According to HSE06 with spin–orbit coupling, NaZn₄As₃ (R3̄m, No. 166) has an intrinsic Seebeck coefficient along the a axis at 300 K of -126 uV/K and an undoped thermopower at 300 K with ∇T along c of -941 uV/K.
According to r²SCAN with spin–orbit coupling, Sn₂P₂Se₆ (P2₁/c, No. 14) (remark: The undoped crystal's own electrons and holes change the coefficient by 10 μV/K or more up to 10¹⁸ per cm³ at 900 K, and the second set's often at heavier doping and lower temperature too. Those values hang on the gap, and on giving electrons and holes the same relaxation time. r2SCAN usually makes a gap too narrow. HSE06 gives these bands a gap of 1.67 eV) has an intrinsic Seebeck coefficient at 600 K of -458 uV/K.